DFT results

transition-state theory on ωB97M-V//r²SCAN+rVV10 run on amorphous SiO2 with 4.1 OH per nm², reaction O-H* + HfCl4 → O-HfCl3* + HCl at a full inhibitor layer of CF3COOH (bound by CF3COOH + OH* → C2O2F3* + H2O; 3.4 per nm²), less one molecule per cell,, 1.45 nm² cell, gas at 10 Pa (remark: not checked against measurements; one patch of a glass that a learned potential made; the slab has a lower form; with estimated vibrations) finished: log10 of net reaction events per site per second at 150 °C, disregarding competing reactions = 3.7, log10 of net reaction events per site per second at 250 °C, disregarding competing reactions = 3.0, log10 of net reaction events per site per second at 350 °C, disregarding competing reactions = 2.4